DFT results

1. low-density non-crystalline InGaZnO<sub>4</sub> (mass density 5.24 g/cm³), 15 non-hydroxyl O atoms (those within 4 Å of the defect) at an O vacancy holding two H (charge +2; as one H on metal and a hydroxyl; the missing O was bonded to 2 Ga and 1 Zn; nearest metals Ga at 1.8 Å, Zn at 2.0 Å, Ga at 2.7 Å, Zn at 3.1 Å and Zn at 3.6 Å): r2SCAN (remark: not checked against measurements; a learned potential made the glass; without the cell's charged background, about 0.2 eV higher per unit of positive charge) mean initial-state O 1s binding-energy shift (relative to the same atoms without the defect) 0.21 eV